| compound | space group | system | theory | remark | result |
|---|---|---|---|---|---|
| decomposition of chemisorbed or physisorbed CH3CHNHCH3 to surface-bound CH3CNHCH3 and H on Ni/Si-terminated NiSi(111) | - | - | rev-vdW-DF2 | not checked against measurements | ΔE_rxn (species adsorbed separately) -0.12 eV |
| CH3N(C)CHCH(O)N(CH)CH3 adsorbate on Co(0001) | - | - | rev-vdW-DF2 | - | sum of net atomic Bader charges over the adsorbate -1.45 e; ΔΦ upon adsorption (1 adsorbate per 0.85 nm²) -1.75 eV; highest harmonic vibrational frequency of the adsorbate 3033 cm⁻¹ |
| amorphous hydrogenated silicon carbonitride (a-SiCN:H) containing 39 at.% hydrogen (Si36N22C28H54 model) | - | reaction Si-CH3 + H2O → Si-OH + CH4 of one molecule with one Si-CH3 bond, scission of one 1.87 Å bond chosen for its low-lying transition state, with 2 N and 2 C around the attacked silicon and 3 H and 1 Si around the leaving carbon, whose other bonds lie 109°, 110° and 114° from it | transition-state theory on r2SCAN+rVV10 | not checked against measurements; the glass is a bond-switching model; no tunnelling or back reaction | log₁₀(k_0/s⁻¹) at 25 °C, with the zero-point term absorbed into the prefactor k_0 13.7; log₁₀ of the elementary-step rate constant in s⁻¹ once the molecule has reached the bond, at 400 °C -1.7; decadic logarithm of the rate in s⁻¹, normalised per bond, with the dissolved molecules in equilibrium with 1 bar of gas at 400 °C -4.6; log₁₀(k_0/s⁻¹) at 400 °C, with the zero-point term absorbed into the prefactor k_0 12.7; log₁₀ of the elementary-step rate constant in s⁻¹ once the molecule has reached the bond, at 900 °C 4.1; decadic logarithm of the rate in s⁻¹, normalised per bond, with the dissolved molecules in equilibrium with 1 bar of gas at 900 °C -0.2 |
| monoclinic HfO2 | - | As_{O}, charge +2, spin 1/2, on the O site with 3 Hf at a mean 2.08 Å, about C1 symmetry, nucleus: O with 3 Hf at 2.09 to 2.21 Å and 1 As at 2.25 Å, 2.25 Å from the atom with the most spin | hybrid DFT (HSE06) | this charge is never the stable one | isotropic hyperfine interaction with the oxygen-17 nucleus -21.2 MHz; anisotropic ¹⁷O hyperfine coupling constant b (A∥ = a + 2b) -9.20 MHz; oxygen-17 quadrupole coupling constant (QCC) 2.33 MHz; η_EFG 0.85; Voronoi spin population of the atom 0.057 electrons; N_s↑ − N_s↓ in the atom's PAW sphere 0.003 electrons |
| adsorbed Cu4 cluster on an α-cristobalite SiO2(101) slab with areal densities of 2.4 nm⁻² for OSi(CH3)3 and 2.4 nm⁻² for OH | - | energetically preferred flat adsorption geometry | r2SCAN+rVV10 | may include a change of the surface itself; an atom lies within the surface; the flat form isn't level | shortest intracluster Cu–Cu distance 2.24 Å; shortest distance to a surface H atom 1.91 Å; net atomic charge summed over the cluster, Bader method 0.15 e; Σm_Hirshfeld over the cluster atoms (spin only) 0.0 Bohr magnetons; adhesion energy relative to the free cluster frozen in its supported geometry (positive = bound) 1.80 eV |
| dimerized Si(100)-(2×1) with one terminal Si-F bond per dimer atom | - | etch step (*Si)2(*SiF)SiF + HF(g) → (*Si)2SiF2 + *SiHF (HF breaking the Si-Si dimer bond; doped with As; As in place of a subsurface Si, two bonds from the site), 1.18 nm² slab model | transition-state theory on r2SCAN+rVV10 | this method missed its lab check on barriers; a state is metallic, and so sensitive to the k-mesh; for very heavy doping, and the dopant's effect is uncertain by about 0.1 eV | log10 of the reaction rate per free site in s⁻¹ from the gas phase at 1 Torr and 25 °C -15.8; log10 of the reaction rate per free site in s⁻¹ from the gas phase at 1 Torr and 250 °C -7.7; log10 of the reaction rate per free site in s⁻¹ from the gas phase at 1 Torr and 600 °C -3.2; common logarithm of the rate coefficient in s⁻¹ for crossing the barrier from the adsorbed state at 25 °C -13.0; common logarithm of the rate coefficient in s⁻¹ for crossing the barrier from the adsorbed state at 250 °C -2.1; common logarithm of the rate coefficient in s⁻¹ for crossing the barrier from the adsorbed state at 600 °C 3.7 |
| SiH2(NMe2)2 adsorbed on Ru(0001), with a full layer of H in fcc hollows | - | associative (non-dissociative) adsorption at 0.99 nm⁻² | r2SCAN+rVV10 | - | shortest non-bonded adsorbate N to surface Ru distance 3.42 Å; largest Si-N bond length change upon adsorption 0.026 Å; largest Si-H bond length change upon adsorption -0.011 Å |
| an O vacancy with added NH near the interface of amorphous HfO2 on amorphous In3GaZn2O8 | - | 0.5 Å into the amorphous In3GaZn2O8 from interface 1 | DFT (r2SCAN) | one site in one model; this method missed its lab check | N-H bond length, charge state 0 1.018 Å; harmonic N-H bond-stretching frequency, q = 0 3444 cm⁻¹; anharmonic N–H stretching frequency, charge state 0 3286 cm⁻¹; harmonic ω(N-D) at charge state 0 2516 cm⁻¹; anharmonic N-D stretch wavenumber at charge state 0 2432 cm⁻¹ |
| TiIr | P4/mmm | r2SCAN structure | LAK | the lattice has imaginary phonons at 295 K in one or more functionals | Fermi velocity averaged over the Fermi surface 5.58 ×10⁵ m/s |
| gas-phase reaction e + NHCl2 → NCl2 + H⁺ + 2e | - | - | B2GP-PLYP-D3(BJ)//ωB97X-D3(BJ) | not checked against measurements | 0 K thermochemical limit for the reaction 16.86 eV |
| TiCl4 adsorbed on Ge(100)-(2×1), with one Cl on each dimer atom | - | coverage 0.78 per nm², intact | r2SCAN+rVV10 | not checked against measurements | ΔE_ads (negative means binding) -0.30 eV |
| hydroxylated (010) surface of β-Ga2O3 with terminal and bridging OH densities of 5.8 and 5.8 nm⁻², respectively | - | reaction O-H* + O-GaMe2* → (O)2GaMe* + CH4 (later ligand exchange; following O-H* + GaMe3 → O-GaMe2* + CH4; the grafted Ga is bonded to one O and one OH of the surface), lateral cell area of 1.37 nm² | ωB97M-V//r2SCAN+rVV10 | r2SCAN+rVV10 missed its lab check on barriers | forward activation energy 0.95 eV; activation energy of the reverse reaction starting from the adsorbed products 1.42 eV |